surface reaction SiHCl₃_ad → SiCl₃_ad + H_ad on Si-terminated MoSi₂(112) (tetragonal phase) in the presence of 8.1 coadsorbed Cl per nm², A = 1.24 nm² / rev-vdW-DF2 (remark: the layer has a lower arrangement that the search missed; the surface itself rearranges; the layer rearranges into a higher form than its reference, and a lower one may exist; may include a further rebuilding of the surface) / r(Si···H) of the scissile bond in the transition structure: 1.77 Å / imaginary frequency of the transition state (magnitude, rigid slab): 614 cm⁻¹ / q_Bader(ads) at the TS: -0.26 e / ΔE_ZPE‡ for the forward reaction: -0.09 eV
Si(111):H (one H per top Si atom) after exchange of 5.2 H per nm² for Cl, one impact of a neutral 50 eV Ar atom, impinging along the normal, aimed 0.1 Å from the highest Si, with the line 0.10 Å from an H atom 1.5 Å over the top and 0.10 Å from an Si atom in the top level, surface at 0 K, depths below the host's highest atom (above it negative) / r2SCAN molecular dynamics (remark: one trajectory, not a mean) / E_kin,slab(t = 23.6 fs): 18.88 eV / E_kin,slab(t = 31 fs): 29.97 eV / E_kin,slab(t = 148.6 fs): 4.39 eV / E_kin,slab(t = 249.8 fs): 3.03 eV / E_kin,slab(t = 311.4 fs): 2.76 eV / E_kin,slab(t = 390.6 fs): 2.54 eV
low-density amorphous InGaZnO₄ (5.53 g/cm³), H atom (neighbours Ga at 1.64 Å (which has 3 O), In at 2.11 Å (5 O); nearest O at 2.73 and 2.76 Å) at an O vacancy holding two H (charge 0; as two H on metals; the missing O was bonded to 3 In and 1 Ga; nearest metals Ga at 1.9 Å, In at 2.3 Å, In at 2.4 Å, In at 2.8 Å and Zn at 3.3 Å) / HSE06 on r2SCAN geometries (remark: such values missed their lab check, which had only other elements; a learned potential made the glass; includes a lasting rearrangement of the glass) / C_Q(²H): 0.064 MHz / asymmetry ηQ of the quadrupole coupling tensor: 0.31
4H-silicon carbide, complex formed by a substitutional vanadium impurity at the silicon site and a substitutional chlorine impurity at the carbon site, on the quasi-cubic site of C and the quasi-cubic site of Si, net spin 2 μB at charge +2 and 3 μB at charge +1 / HISS (remark: the spin is unsure; such barriers missed their lab check, and real ones can be far lower) / activation barrier for capture of a hole at charge +1, Marcus model: 1.67 eV
hydroxylated m-HfO₂(1̄11) with 2.3 terminal OH, 2.3 bridging OH and 2.3 H₂O per nm², reaction O-H* + TiCl4 → O-TiCl3* + HCl (first ligand exchange), simulation cell of area 1.31 nm² / transition-state theory on rev-vdW-DF2//r2SCAN+rVV10 (remark: r2SCAN+rVV10 missed its lab check on barriers; a lower path may exist; other bonds change too) / log10 of the first-order rate constant in s⁻¹ for barrier crossing from the adsorbed state at 100 °C: 2.4 / log10 of the first-order rate constant in s⁻¹ for barrier crossing from the adsorbed state at 200 °C: 4.6 / log10 of the first-order rate constant in s⁻¹ for barrier crossing from the adsorbed state at 300 °C: 5.9 / log10 of the first-order rate constant in s⁻¹ for barrier crossing from the adsorbed state at 400 °C: 6.9
bare W(110) substrate, ordered monolayer of the carboxylic acid C7HF5O2 (R-COOH → RCOO* + ½ H2, R = pentafluorophenyl) / r2SCAN+rVV10 on rev-vdW-DF2 geometries (remark: this kind of calculation missed its lab check; at one density or more, a carboxylate has bent over, and binds through its carbon too) / grafting density giving the lowest per-molecule energy (of 2.83, 3.54 and 4.04): 4.04 molecules/nm²
amorphous phase of GeSe, reaction Ge-Ge + NH3 → Ge-NH2 + H-Ge of one molecule with one Ge-Ge bond, at one 2.5 Å bond picked for a low transition state and for a low product, with the attacked Ge bonded to 3 Se and 1 Ge, and the leaving Ge to 4 Ge at angles of 82°, 107° and 112° to the bond / r2SCAN on r2SCAN+rVV10 geometries (remark: barely checked against measurements; a learned potential made the glass; probably about 0.2 eV too low, to judge by coupled cluster on molecules) / ETS (vs. free gas + empty glass): 1.26 eV / Ea (from the molecule's lowest state next to the bond): 1.11 eV
gas-phase formation of BBr₂SiCl₃ and SiBrCl₃ from BBr₃ and Si₂Cl₆ by silylation / PBE0-D3(BJ)//ωB97X-D3(BJ) (remark: not checked against measurements) / enthalpy barrier at 298 K with respect to the free reactants on the singlet potential energy surface: 217.7 kJ/mol